Simulation summary

With LC-ωPBE-D3(BJ)/SMD//B3LYP-D4, we obtain for the aqueous cleavage of the Zn-O bond of Zn(OH)(H2O)2-OGa(OH)2(H2O) (a cluster model of an oxide of In, Ga, Zn or Sn, such as IGZO or ITO) by water (3 further explicit waters, in pure water, hydrolysis) (remark: this method missed its lab check; includes the metal's uptake of water; the metal may hold too few waters; forms with a further bridge, which can be much lower, were left out) a Gibbs free energy of the product complex relative to the separated reactants at 25 °C of 7.7 kJ mol⁻¹.